amorphous ternary oxide containing gallium and zinc in a mole ratio of 1 to 5, H on metal at interstitial H (charge -1) by HSE06 on r2SCAN geometries (remark: such values missed their lab check, which had only other elements; a learned potential made the glass; some sites include a lasting rearrangement of the glass; most sites probably have a lower form) -> ²H C_Q magnitude (mean of 8 sites) 0.065 MHz, magnitude of the ²H NQCC C_Q, lowest of 8 sites 0.039 MHz, max. absolute ²H QCC (C_Q, 8 sites) 0.078 MHz, 1σ scatter of absolute ²H C_Q values over 8 sites 0.013 MHz, size of the quadrupole coupling C_Q of ²H (mean over the 3 sites where it's bonded to 2 Zn) 0.066 MHz, size of the quadrupole coupling C_Q of ²H (mean over the 3 sites where it's bonded to 3 Zn) 0.058 MHz
surface reaction Al(CH2CHCH2)(CH3)2_ads → Al(CH3)2_ads + CH2CHCH2_ads at the Al/Co-terminated (110) surface of CoAl by r2SCAN+rVV10//rev-vdW-DF2 (remark: the same calculation in rev-vdW-DF2 missed its lab check; a bond is so stretched that an adsorbate may be little more than its pieces; only an estimate, as no saddle converged; the slab's lower magnetic state isn't used) -> intrinsic activation energy of the surface step, from the adsorbed reactant 0.09 eV
tetragonal (P42/nmc) ZrO2, clamped to the polar phase's (111) plane at -3% biaxial strain, in its own lowest orientation by DFT-LDA (remark: the same calculation in r2SCAN+rVV10 missed its lab check; the tetragonal cell is distorted, and is tetragonal only on average) -> ΔE relative to the polar Pca2_1 film -35.5 meV per formula unit
amorphous 1:2:1 indium-gallium-zinc oxide, O atom (of a hydroxyl; neighbours Zn at 1.99 Å (which has 4 O), Zn at 2.03 Å (4 O), Zn at 2.09 Å (4 O); H at 0.967 Å; 0.97 Å from the defect) at interstitial H (charge +1; as a hydroxyl; nearest metals Zn at 2.5 Å, Zn at 2.5 Å, Zn at 2.5 Å, Ga at 3.2 Å and Ga at 3.2 Å) by LAK ΔSCF on r2SCAN geometries (remark: a learned potential made the glass; without the cell's charged background, about 0.2 eV higher per unit of positive charge) -> E_B(O 1s) − ⟨E_B(O 1s, defect-free film)⟩ 1.80 eV
SiMe2Cl2 adsorbed on hydroxylated anatase TiO2(001), with 4.7 terminal OH per nm², coverage 0.78 × 10¹⁴ cm⁻², molecular state by r2SCAN+rVV10 (remark: the real surface's reconstruction is left out) -> adsorbate net charge from Bader analysis 0.20 e, change in vacuum level on adsorption -0.27 eV
TiCl4 adsorbed on hydroxylated β-Ga2O3(010), with 5.8 terminal OH and 5.8 bridging OH per nm², coverage 0.73 per nm², intact by HSE06-D3//r2SCAN+rVV10 (remark: not checked against measurements) -> ΔE_ads (negative means binding) -1.96 eV
α-cristobalite SiO2(101) surface with a single-silanol density of 4.9 nm⁻², reaction O-SiMe3* + H → O-SiMe2* + CH4 (ligand's removal by a hydrogen atom; following O-H* + SiMe3(NMe2) → O-SiMe3* + HNMe2; the grafted Si is bonded to one O of the surface), A = 1.63 nm² per surface cell by ωB97M-V//r2SCAN+rVV10 with a CCSD(T) cluster correction (remark: not checked against measurements; a lower path may exist) -> activation barrier relative to the adsorbed state 1.26 eV, transition state energy with respect to the isolated reactants 1.25 eV, barrier for the back reaction of the adsorbed products 1.96 eV
isolated neutral K–Mo atom pair, lowest-lying state found, central collision (b = 0), energy in the centre-of-mass frame by scalar-relativistic PBE0 (remark: not checked against measurements) -> r_min at 1 eV 2.327 Å, r_min at 3 eV 2.010 Å, r_min at 10 eV 1.647 Å, r_min at 30 eV 1.357 Å, r_min at 100 eV 1.052 Å, r_min at 300 eV 0.810 Å
amorphous 4:1:1 indium-gallium-zinc oxide, 12 O atoms (those within 4 Å of the defect) at an O vacancy (charge +2; the missing O was bonded to 4 In; nearest metals In at 2.3 Å, In at 2.3 Å, In at 2.5 Å, In at 2.6 Å and Ga at 3.7 Å) by r2SCAN meta-GGA (remark: not checked against measurements; a learned potential made the glass; without the cell's charged background, about 0.2 eV higher per unit of positive charge) -> average O 1s XPS binding-energy shift (initial-state approximation, referenced to the same atoms without the defect) 0.42 eV
aqueous [Ta(CH4N2O)(OH)5], octahedral, singlet, ligand bound by 1 carbonyl O; ligand, in any protonation state: urea by B3LYP-D4/C-PCM with no outer waters -> highest harmonic vibrational frequency 3839 cm^-1
amorphous In2O3, O atom (bonded to 3 In; to 4 In without the defect; 1.78 Å from the defect) at an O vacancy (charge +2; the missing O was bonded to 4 In; nearest metals In at 2.1 Å, In at 2.2 Å, In at 2.9 Å, In at 3.0 Å and In at 3.9 Å) by HSE06 on r2SCAN geometries (remark: such values missed their lab check; a learned potential made the glass) -> ¹⁷O NMR quadrupolar coupling parameter C_Q 6.22 MHz
gaseous VBr⁻, quartet, anion of: vanadium monobromide by ωB97X-D3(BJ) (remark: a ground state's spin is unsure) -> q_Hirshfeld(V) -0.53 e, q_Hirshfeld(Br) -0.47 e, Hirshfeld spin population on the V atom 2.95, Hirshfeld spin population on the Br atom 0.05